{"compound": "niobium arsenide", "space_group": "No. 187", "method": "r2SCAN meta-GGA", "one-dimensional rms displacement of Nb atoms at 0 K [angstrom]": 0.032, "one-dimensional rms displacement of As atoms at 0 K [angstrom]": 0.035}
{"compound": "BaSrY4O8", "space_group": "Pmc21", "method": "r2SCAN meta-GGA", "remark": "without LO-TO splitting", "highest phonon wavenumber at q = 0 (without LO–TO splitting) [cm^-1]": 616}
{"compound": "AlCDy3", "space_group": "No. 221", "system": "electrons", "method": "r2SCAN+SOC", "remark": "The undoped crystal's own electrons and holes change the coefficient by 10 μV/K or more up to 10²⁰ per cm³ at 300 K, up to 10²⁰ at 600 K and up to 10²¹ at 900 K, and the second set's often at heavier doping and lower temperature too. Those values hang on the overlap, and on giving electrons and holes the same relaxation time. r2SCAN can close a real gap. In the DFT code and without spin-orbit coupling, HSE06 gives these bands no gap", "thermopower S with 1e+18 carriers/cm³ at room temperature [μV K⁻¹]": -30, "thermopower S with 1e+19 carriers/cm³ at room temperature [μV K⁻¹]": -33, "thermopower S with 1e+20 carriers/cm³ at room temperature [μV K⁻¹]": -59, "thermopower S with 1e+21 carriers/cm³ at room temperature [μV K⁻¹]": -41}
{"compound": "Er3NdS6", "space_group": "No. 11", "system": "at 600 K", "method": "r2SCAN meta-GGA", "lattice thermal conductivity κ_L in the a direction [W/(m K)]": 1.3, "b-direction phonon thermal conductivity k_ph [W/(m K)]": 2.2, "c-axis phonon thermal conductivity k_ph [W/(m K)]": 1.8}
{"compound": "BiMgSbSr2", "space_group": "No. 36", "method": "r2SCAN+rVV10", "average self-force constant of Sr [N/m]": 59, "average self-force constant of Mg [N/m]": 66, "average self-force constant of Bi [N/m]": 76, "average self-force constant of Sb [N/m]": 82}
{"compound": "Cu2MgSe2", "space_group": "No. 166", "method": "r2SCAN+SOC", "remark": "The undoped crystal's own electrons and holes change the coefficient by 10 μV/K or more up to 10¹⁸ per cm³ at 600 K and up to 10¹⁹ at 900 K, and the second set's often at heavier doping and lower temperature too. Those values, of which some even have their sign reversed, hang on the gap, and on giving electrons and holes the same relaxation time. r2SCAN usually makes a gap too narrow. HSE06 gives these bands a gap of 1.27 eV", "intrinsic electrical conductivity divided by the relaxation time at 600 K [×10¹⁸ per Ω m s]": 0.0079, "intrinsic electrical conductivity divided by the relaxation time at 900 K [×10¹⁸ per Ω m s]": 0.14}
{"compound": "alpha-iodic acid", "method": "r2SCAN+rVV10 and r2SCAN", "strongest infrared line wavenumber [cm^-1]": 3121, "maximum IR mode intensity [km/mol]": 1957, "total infrared absorption intensity [km/mol]": 5140, "wavenumber of the highest-lying longitudinal polar phonon [cm^-1]": 3182}
{"compound": "Mo2Nb3Ta2", "space_group": "No. 166", "method": "r2SCAN meta-GGA", "resistivity ρ at 300 K [μΩ-cm]": 16.0}
{"compound": "manganese gallium selenide", "space_group": "No. 121", "method": "r2SCAN meta-GGA", "constant-volume specific heat (Cv, 298 K) [J g⁻¹ K⁻¹]": 0.323}
{"compound": "Au2BaF12", "space_group": "No. 115", "system": "holes", "method": "HSE06+SOC", "thermopower S with 1e+18 carriers/cm³ at 600 K [μV K⁻¹]": 786, "thermopower S with 1e+19 carriers/cm³ at 600 K [μV K⁻¹]": 588, "thermopower S with 1e+20 carriers/cm³ at 600 K [μV K⁻¹]": 390, "thermopower S with 1e+21 carriers/cm³ at 600 K [μV K⁻¹]": 197}
{"compound": "YInTeO6", "space_group": "P-31c", "system": "at 300 K", "method": "r2SCAN meta-GGA", "lattice component of thermal conductivity (κ_l) [W/(m K)]": 9.2, "lattice thermal conductivity without isotope scattering [W/(m K)]": 9.3, "lattice thermal conductivity at a grain size of 100 nm [W/(m K)]": 5.3, "phonon thermal diffusivity [mm²/s]": 3.9, "heat capacity at constant volume (C_v) [MJ/(m³ K)]": 2.37, "anharmonic phonon linewidth as a percentage of phonon frequency (weighted by heat capacity)": 1.1}
{"compound": "Co2O7PV", "space_group": "No. 8", "method": "r2SCAN+U and HSE06", "remark": "signs depend on the cell's orientation", "e11 [C m⁻²]": 1.81, "e12 [C m⁻²]": -0.22, "e13 [C m⁻²]": 0.01, "e15 [C m⁻²]": -0.78, "e24 [C m⁻²]": 0.19, "e26 [C m⁻²]": 0.45}